Calculated properties

ReWS4 (space group #11), at 2 gigapascals
functional: r2SCAN+D3(BJ)
a-axis length: 5.657 Å
b-axis length: 3.166 Å
c: 11.87 Å
density: 7.846 g/cc
mean distance to the closest neighbouring atom: 2.378 Å
minimum first-shell distance around W: 2.380 Å

Mn3Pt3Fe2 (space group #115)
functional: PBE
remark: not the ground state; doubtful
DOS within ~0.2 eV of EF: 1.095 states/eV per atom

CrY2CaO6 (space group #148), at 12 gigapascals
functional: LDA
DOS within ~0.2 eV of EF: 0.521 states/eV per atom
near-EF spin polarization: 100 %
maximum local spin moment: 1.815 Bohr magnetons

Nb2MgO6 (space group #65)
functional: PBEsol
remark: doubtful: it includes the strain energy of another functional's geometry
relative energy vs. P42/mnm ordering: 34.55 meV/atom

YBiV2O8 (space group I-4m2), -1.5% biaxial strain in the (110) plane
functional: PBEsol
V/N: 13.6 Å^3/atom

LiCsClBr (space group #160), at 0.5 gigapascals
functional: WC
hole effective mass (harmonic mean over directions): 1.264 m0

O3-CoNaO2, -4.5% strain along the [0001] axis, no transverse cell relaxation
functional: PBEsol
mean distance to the closest neighbouring atom: 1.998 Å
minimum first-shell distance around Na: 2.251 Å
distance from sodium to the furthest atom in its first coordination sphere: 2.251 Å

Ir4YSrC4 (space group #22), at 6 gigapascals
functional: PBE
DOS within ~0.2 eV of EF: 0.402 states/eV per atom

ZrTi2CrC4 (space group C2/m)
functional: PBEsol
a-axis length: 10.15 Å
b-axis length: 3.087 Å
c: 5.286 Å
density: 5.830 g/cc
mean distance to the closest neighbouring atom: 2.134 Å
β (conventional cell): 99.41 °

Mn3Fe3GaBi (space group P-6m2), -2% uniaxial strain along [0001]
functional: PBE
net magnetization: 1.42 μB/atom

AuReO4 (space group I41/a)
functional: RPBE
hole effective mass (harmonic mean over directions): 2.191 m0

Pd3Li2SO8 (space group #166)
functional: r2SCAN+rVV10
DOS within ~0.4 eV of EF: 0.353 states/eV per atom